harmonic transition-state theory on RPBE//rev-vdW-DF2 run on elementary step SiH4* + Cl* ⟶ SiH3* + HCl* on Cl-precovered Ir(111) at 7.8 Cl per nm², surface cell area 1.03 nm² (remark: a bond is so stretched that an adsorbate may be little more than its pieces; the layer rearranges into a higher form than its reference, and a lower one may exist; an adsorbed state may be short-lived; the search may have missed a lower arrangement of the layer; only an estimate, as no saddle converged) finished: log10 of the backward rate constant in s⁻¹ (300 °C, per site at unit coverages) = 0.3
r2SCAN+rVV10 on rev-vdW-DF2 geometries run on bare rutile SnO2(110), ordered monolayer of the phosphonic acid C6H2F5O3P (R-PO(OH)2 → RPO3H* + H*, R = pentafluorophenyl, H* on a surface anion), packing density 1.86 molecules/nm², 2 per supercell (remark: this kind of calculation missed its lab check; sensitive to the slab's thickness; such changes were mostly too negative; protons moved, so the layer isn't quite the equation's product) finished: change in work function on coating (the step in the vacuum level, with no band bending) = -0.07 eV
PBEsol run on Si(100)-(2×1) with 0.5 ML NH2 and 0.5 ML H (one of each on every dimer, NH2 all on one side of the row), band of the Si-N stretch of NH2 bonded to Si (4 modes per cell) at the reacting site before the step N-H* + HfCl4 → N-HfCl3* + HCl, cell area 1.2 nm² finished: harmonic wavenumber (intensity-weighted mean) = 800 cm-1
ωB97M-V/SMD//B3LYP-D4 run on first saddle point on the aqueous pathway for Si-Si bond cleavage in SiH(SiH3)2-SiH3 (Si cluster model) by F⁻, 4 further explicit waters, etchant at 1 mol/L, associative path; at this point: Si-F forms finished: Si-Si Wiberg bond order (bond to the leaving group) = 0.87, intrinsic atomic orbital charge on the central Si = 0.24 e, intrinsic atomic orbital charge on the leaving Si = 0.24 e, Si-F Wiberg bond order (forming bond) = 0.18
r2SCAN+rVV10 on r2SCAN geometries run on W(110) without adsorbates, one impact of a neutral 5 eV F atom, normal incidence, impact parameter 0.87 Å to a topmost W and 0.84 Å to a second W 2.1 Å below the top, T = 0 K, at maximum force on the projectile (remark: not checked against measurements; one trajectory, not a mean) finished: potential energy (relative to the slab at rest and the projectile far away) = 2.32 eV
ωB97M-V/SMD//B3LYP-D4 run on aqueous oxidation of the SiF-Si back bond at a corner site of an H-capped Si10 cluster modelling silicon (111), by ClO⁻, reactants plus 3 explicit H2O, etchant conc. 1 M, multistep oxidative route (remark: this method missed its lab check; the change with temperature is unreliable; the vibrations don't confirm a saddle; only the oxidant's O transfer was searched, and its Cl transfer may be much faster) finished: Gibbs energy barrier at 80 °C (largest rise from the reactants or any minimum reached first) = 52.0 kJ/mol, log10 of the Eyring rate per bond in s⁻¹ (80 °C, 1 mol/L of etchant) = 5.2
r2SCAN+rVV10 run on ZB ZnS(110) at a coverage of 1 H2S per top-layer Zn (2/3 as H2S*, 1/3 as SH* + H*), band of the rock of SH2 bonded to Zn (mixed with the wag of SH2 bonded to Zn; 3 modes per cell) at the reacting site before the step S-H* + SiMe3(NMe2) → S-SiMe3* + HNMe2, cell area 1.2 nm² finished: harmonic wavenumber (intensity-weighted mean) = 603 cm-1, harmonic wavenumber with D in place of H = 430 cm-1
PBEsol ΔSCF on r2SCAN+rVV10 geometries run on fully NH-covered TiN(111), with NH on the N sites that continue the bulk lattice, O atom (bonded to Ti of the surface; accepting an H bond from N) of reacted O3 (split into HO2 (with H from the slab, on Ti) and O (on Ti)), θ = 1.08 nm⁻² (remark: its lab check passed, but had no case like this; an idealized termination; other products may be lower) finished: core-level O 1s binding energy (from the Fermi level, calibrated to one measured line) = 528.84 eV
rev-vdW-DF2 run on a 4-layer stack of H-MoTe2 in AbA BcB CbC AcA stacking, sites lettered from the bottom, anions in capitals (remark: not checked against measurements; sensitive to the choice of valence shells) finished: interlayer binding energy (per interface) = 23.21 meV/Å²
rev-vdW-DF2 run on α-cristobalite SiO2(101) with a single-silanol density of 4.9 nm⁻², band of the Mo-O stretch of O bonded to Mo (one mode per cell) at the reacting site before the step O-MoOCl3* + H2S → O-MoOCl2(SH)* + HCl (earlier: MoOCl4 binds at O-H and loses Cl as HCl), cell area 1.6 nm² (remark: such values missed their lab check in r2SCAN+rVV10) finished: harmonic wavenumber = 1018 cm-1
RPBE run on KTaO3 (potassium tantalum oxide) [Pm-3m, No. 221], cubic perovskite structure, stretched along [111] with the remaining stresses relaxed to zero (remark: past the first instability in r2SCAN) finished: true tensile stress (at 30% tensile strain) = 54.6 GPa, true tensile stress (at 32.5% tensile strain) = 57.1 GPa, true tensile stress (at 35% tensile strain) = 59.2 GPa, true tensile stress (at 37.5% tensile strain) = 61.0 GPa, true tensile stress (at 40% tensile strain) = 62.3 GPa, true tensile stress (at 42.5% tensile strain) = 63.1 GPa
CCSD(T)//ωB97X-D3(BJ) run on gas-phase dissociative ionization e⁻ + Zr(NMe2)(OH)2 → Zr(OH)2 + NMe2⁺ (rearranged) + 2 e⁻ (remark: not checked against measurements; a ground state's spin is unsure) finished: thermochemical threshold energy at 0 K = 9.91 eV
HSE06 on r2SCAN geometries run on GaAs [F-43m], Si on As's site at the Ga core of the perfect 60° dislocation, Burgers vector 1/2⟨110⟩, line along ⟨110⟩, glide plane (111), core structure: glide set, with a 5/7 ring and a single period, one defect per 16.0 Å of line (remark: not checked against measurements) finished: most stable charge state (at the core, Fermi level at mid-gap) = -1 e, most stable charge state (in the bulk, Fermi level at mid-gap) = -1 e
r2SCAN+rVV10 on r2SCAN geometries run on interstitial Ca in amorphous TiO2, q = +2, EF = Eg/2 above the VBM, average of the lowest-energy sites of all cells (remark: not checked against measurements; a learned potential made the glass) finished: solution energy (against bulk Ca) = -6.95 eV, solution energy (against a free Ca atom) = -9.19 eV
HSE06 ΔSCF on r2SCAN geometries run on amorphous InGaO_x (In/Ga = 1/2), In atom (neighbours O at 2.02, 2.07, 2.28, 2.28, 2.32 and 2.56 Å; nearest metal In at 3.07 Å; 3.96 Å from the defect) at an O vacancy (charge +2; the missing O was bonded to 1 In and 3 Ga; nearest metals Ga at 1.8 Å, Ga at 2.3 Å, In at 2.8 Å, Ga at 3.2 Å and Ga at 3.5 Å) (remark: not checked against measurements; a learned potential made the glass; without the cell's charged background, about 0.2 eV higher per unit of positive charge) finished: core-level In 3d binding-energy shift (relative to its element's mean in the defect-free film) = 0.28 eV
r²SCAN run on interstitial Ga in amorphous Zn2SiO4, q = +3, EF = Eg/2 above the VBM, average of the lowest-energy sites of all cells (remark: not checked against measurements; a learned potential made the glass) finished: solution energy (against bulk Ga) = -1.46 eV, solution energy (against a free Ga atom) = -4.30 eV
harmonic transition-state theory on r2SCAN+rVV10//rev-vdW-DF2 run on the reaction cyclo[CH(SiH2)CHCHCHCH]* → cyclo[CH(SiH)CHCHCHCH]* + H* on Si/Ti-terminated C54-TiSi2(131) (axes a < b < c) (remark: the same calculation in rev-vdW-DF2 missed its lab check on barriers; an adsorbate has partly split) finished: log10 of the forward rate constant in s⁻¹ (200 °C) = 8.2, log10 of the forward rate constant in s⁻¹ (300 °C) = 9.1, log10 of the forward rate constant in s⁻¹ (400 °C) = 9.7
r²SCAN run on amorphous phase of In-Ga-Zn-O with 1:3:2 cation stoichiometry, Ga atom (neighbours O at 1.80, 1.83 and 1.90 Å; H at 1.67 Å; nearest metal Ga at 3.15 Å; 1.67 Å from the defect) at an O vacancy holding one H (charge 0; as H on metal; the missing O was bonded to 2 Ga and 1 Zn; nearest metals Ga at 2.0 Å, Zn at 2.0 Å, Ga at 2.1 Å, Ga at 3.4 Å and Zn at 3.9 Å) (remark: not checked against measurements; a learned potential made the glass; this method's Ga and In couplings were 30 to 70% too small in two measured radicals; the isotropic part lacks core polarization; this form is never the stable one in HSE06) finished: isotropic ⁶⁹Ga hyperfine coupling = 144 MHz, principal ⁶⁹Ga hyperfine value (smallest in size) = 136 MHz, principal ⁶⁹Ga hyperfine value (middle in size) = 136 MHz, principal ⁶⁹Ga hyperfine value (largest in size) = 159 MHz
LAK on r2SCAN geometries run on amorphous GaZnO_x (Ga/Zn = 1/1), Ga atom (bonded to 4 O at 1.79 to 1.94 Å), defect-free, melt-quenched sample 6 (remark: such values missed their lab check; a learned potential made the glass) finished: quadrupole coupling C_Q of ⁷¹Ga = 17.5 MHz
LAK on r2SCAN geometries run on amorphous Ga-Zn oxide (Ga:Zn = 1:5), Zn atom (bonded to 4 O; 3.18 Å from the defect) at interstitial H (charge -1; as H on metal; nearest metals Zn at 1.6 Å, Zn at 1.7 Å, Zn at 2.8 Å, Zn at 3.1 Å and Zn at 3.2 Å) (remark: such values missed their lab check; a learned potential made the glass; usually not the lowest form at this charge; includes a lasting rearrangement of the glass) finished: quadrupole coupling C_Q of ⁶⁷Zn = -20.2 MHz
r²SCAN run on amorphous In-Ga oxide (In:Ga = 3:1), In atom (bonded to 6 O; 3.22 Å from the defect) at an O vacancy (charge +2; the missing O was bonded to 2 In and 1 Ga; nearest metals Ga at 2.0 Å, In at 2.5 Å, In at 3.0 Å, In at 3.2 Å and Ga at 3.4 Å) (remark: such values missed their lab check, which had only other elements; a learned potential made the glass; includes a lasting rearrangement of the glass) finished: quadrupole coupling C_Q of ¹¹⁵In = -169 MHz, field-gradient asymmetry η = 0.46
r2SCAN+rVV10 run on SrO-terminated, hydroxylated and reconstructed tetragonal SrTiO3(001) surface with two-Sr-bridging OH and lattice OH, after uptake of 5.0 HF per nm², 1.21 nm² surface cell (remark: a rebuilt layer, which a real surface needn't reach) finished: mean Bader charge before the modification (surface O bonded to 1 H of the added atoms) = -1.32 e, mean Bader charge after the modification (surface O bonded to 1 H of the added atoms) = -1.30 e, mean length of the intact back bonds to Sr, Ti before the modification (surface O bonded to 1 H of the added atoms) = 2.463 Å, mean length of the intact back bonds to Sr, Ti after the modification (surface O bonded to 1 H of the added atoms) = 2.603 Å
TASK run on interstitial H near the interface of SiO2 on relaxed Si0.25Ge0.75(001), 1.2 Å deep in the amorphous SiO2 measured from interface #2, number of bonds: 1 to Ge for charge +1 e, 1 to Si for charge -1 e (remark: one site in one model; one charge is only metastable; its rebonding leaves an atom further out short of a bond; the same calculation in HSE06 missed its lab check) finished: transition level above valence band of Si0.25Ge0.75 (+1/0) = -0.02 eV
PBEsol run on monoclinic (P21/c) Hf0.5Zr0.5O2 with Zn on 3.12% of the cation sites and compensating vacancies on 1.56% of the O sites, clamped to the polar phase's (001) plane at 0% biaxial strain, in its own lowest orientation, one quasi-random Zr16Hf15ZnO63 cell (remark: not checked against measurements) finished: energy relative to the polar Pca21 film = -48.1 meV per formula unit
ωB97X-D3(BJ) run on transition state of the gas-phase protolysis TaH3Cp2 + CH3CH2OH → TaH3(CH3CH2O)Cp + CpH, singlet PES finished: H-C distance (forming bond) = 1.33 Å, H-C Mayer bond order (forming bond) = 0.54
HSE06 run on near-interface V_Al, SiO2 on the polar faces of Al0.25Ga0.75N, interface 1 (SiO2 against metal-polar (0001) Al0.25Ga0.75N), 5.8 Å into Al0.25Ga0.75N, bonded to 4 N (remark: one site in one model; a metastable level; a broken-symmetry spin state; this method missed its lab check) finished: vertical level above valence band of Al0.25Ga0.75N (charge +1 to 0) = 1.31 eV, relaxation energy after the vertical transition (charge +1 to 0) = 0.40 eV, vertical level above valence band of Al0.25Ga0.75N (charge 0 to +1) = 0.34 eV, relaxation energy after the vertical transition (charge 0 to +1) = 0.56 eV, mass-weighted displacement ΔQ between the charge states (+1/0) = 2.3 amu^½ Å
r2SCAN+rVV10 run on initially bare Cu2O(111), after replacing 7.3 O per nm² by 2 Cl each, 1.24 nm² surface cell (remark: a rebuilt layer, which a real surface needn't reach) finished: mean Bader charge before the modification (surface Cu bonded to 1 Cl of the added atoms) = 0.52 e, mean Bader charge after the modification (surface Cu bonded to 1 Cl of the added atoms) = 0.56 e, mean length of the intact back bonds to Cu, O before the modification (surface Cu bonded to 1 Cl of the added atoms) = 2.611 Å, mean length of the intact back bonds to Cu, O after the modification (surface Cu bonded to 1 Cl of the added atoms) = 2.675 Å
ωB97M-V/C-PCM//B3LYP-D4 run on aqueous-phase HF attack cleaving the Nb–N linkage of the NbO(OH)2-NHNbO(OH)2 cluster representing an oxidized niobium nitride surface, 3 additional explicit water molecules, 1 M etchant, pathway in which the metal first binds the incoming group (remark: this method missed its lab check; includes the metal's uptake of water; the metal may hold too few waters; forms with a further bridge, which can be much lower, were left out) finished: Gibbs energy of the reactant complex relative to the separated reactants (25 °C) = -74.3 kJ/mol, Gibbs energy of the first transition state relative to the separated reactants (Nb-F forms, 25 °C) = -77.3 kJ/mol, Gibbs energy of the first intermediate relative to the separated reactants (with the bond whole and a new group other than water on the metal, 25 °C) = -80.3 kJ/mol, Gibbs energy of the second intermediate relative to the separated reactants (with the bond whole and a new group other than water on the metal, 25 °C) = -132.7 kJ/mol, Gibbs energy of the third transition state relative to the separated reactants (Nb-N breaks and H transfer, 25 °C) = -106.3 kJ/mol, Gibbs energy of the product complex relative to the separated reactants (25 °C) = -176.5 kJ/mol
r²SCAN run on intermetallic TiAl3 [I4/mmm, No. 139], vacancy-mediated migration of manganese, from substitutional Mn on the Al sublattice plus an Al vacancy, the most stable pair having Mn on an Ti site (remark: not checked against measurements; a lower, disordered structure isn't counted; an upper bound; activation energies built on it missed their lab check) finished: migration barrier (within the (001) plane) = 0.95 eV, upper bound on the migration barrier (in all three dimensions) = 1.44 eV, top of the highest hop in which the guest moves (above the lowest guest-vacancy pair) = 0.79 eV
PBEsol run on interstitial B at the coincidence interface of Si-terminated CoSi2(111) with N-terminated wurtzite AlN(000-1), solute coverage 1 atom per 1.10 nm², 9:13 coincidence cell, 13.9° rotation, AlN strained 0.7% and 0.7% (remark: not checked against measurements; an idealized interface, with no sites tried inside the AlN; it's nearly two separate defects in one place; may depend strongly on the coverage) finished: segregation energy from its most stable form, which pushes one Co off its site into an interstice, in bulk CoSi2 (negative if bound) (most stable site) = -0.94 eV
r2SCAN ΔSCF on r2SCAN+rVV10 geometries run on InGaZnO4 (amorphous, 6.9 surface OH per nm²), O atom (in C5H8InO3; bonded to H and In, and to In of the surface; donating an H bond to O) of the adsorbed product of the step O-In(acac)2* + H2O → O-In(OH)(acac)* + Hacac (earlier: In(acac)3 binds at O-H and loses acac as Hacac), θ = 0.86 nm⁻² (remark: its lab check passed, but had no case like this; one small patch, and a learned potential made the glass; the surface is metastable, as it has a lower form; the product may have lower forms) finished: core-level O 1s binding energy (from the vacuum level of the adsorbate-free surface, calibrated to one measured line) = 535.53 eV, core-level O 1s binding-energy shift (relative to the substrate's own line) = 0.99 eV, initial-state part of the O 1s shift (relative to the substrate's own line) = -0.12 eV, final-state (screening) part of the O 1s shift (relative to the substrate's own line) = 1.11 eV
optB88-vdW//rev-vdW-DF2 run on MoH2(EtCp)2 adsorbed on Mo(110) precovered with 9.1 O per nm², 1.75 nm² cell (remark: the same calculation in rev-vdW-DF2 missed its lab check on clean surfaces; an adsorbate's ring lies on the surface, and has nearly left its metal) finished: adsorption energy (negative if bound) = -3.38 eV